At the PBEsol level, the As(N) defect in ε-tricobalt nitride (sublattice concentration 1/6) shows a mean density of states in a window of roughly ±0.4 eV centred on EF of 1.261 states/eV per atom, a spin polarization near EF of -48.36 %, a total magnetization of the cell of 15.63 μB and a largest local magnetic moment (spin contribution) of 0.978 μB.
According to HSE12s, Ca5Bi3O in Fmmm has a mean density of states in a window of roughly ±0.4 eV centred on EF of 0.213 states/eV per atom.
At the r²SCAN-L level, the neutral v(Si) defect (6-fold site) in Hf2ZrNi4Si4 in C2/m (33-atom simulation cell) (remark: doubtful: a label or description may not fit the structure that was computed) shows a mean density of states in a window of roughly ±0.4 eV centred on EF of 0.447 states/eV per atom.
According to HSE06, a neutral Zr vacancy (15-fold site) in Zr5GaSn2 in C2/c (32-atom cell) has a mean density of states in a window of roughly ±0.4 eV centred on EF of 0.672 states/eV per atom.
At the r²SCAN+SOC level, the Mg(Ca) defect in CaIrAl4Si2 in P4/mmm (sublattice concentration 1/4) shows a mean density of states in a window of roughly ±0.4 eV centred on EF of 0.199 states/eV per atom.
According to HSE06, the As(Ni) defect in Ni (nickel) in Fm-3m (sublattice concentration 1/27) (remark: doubtful: the cells may be in different spin or electronic states, so their differences needn't come from the stated change) has a mean density of states in a window of roughly ±0.4 eV centred on EF of 0.425 states/eV per atom, a spin polarization near EF of -43.62 %, a total magnetization of the cell of 22.15 μB and a largest local magnetic moment (spin contribution) of 0.971 μB.
At the HSE06 level, the neutral H(i) defect in Ba3Nb4O12 in Im-3m (38-atom simulation cell) (remark: doubtful: the k-mesh, or the interpolation on it, may be too coarse) shows a mean density of states in a window of roughly ±0.4 eV centred on EF of 0.176 states/eV per atom.
At the vdW-DF level, the Zn(Al) defect in Y2Cu4AlGe3 in P-4m2 (sublattice concentration 1/4) shows a mean density of states in a window of roughly ±0.4 eV centred on EF of 0.334 states/eV per atom.
At the r²SCAN+SOC level, Pt5B2 in C2/c shows a mean density of states in a window of roughly ±0.4 eV centred on EF of 0.371 states/eV per atom.
According to r²SCAN+rVV10, Y3PdAg2 in P4/mmm has a mean density of states in a window of roughly ±0.4 eV centred on EF of 0.681 states/eV per atom.
According to LDA, Pt2Ni5Al7 in P2/m has a mean density of states in a window of roughly ±0.4 eV centred on EF of 0.395 states/eV per atom.
At the optB88-vdW level, Mg3Y3RhCuZn in P3 shows a mean density of states in a window of roughly ±0.4 eV centred on EF of 0.788 states/eV per atom.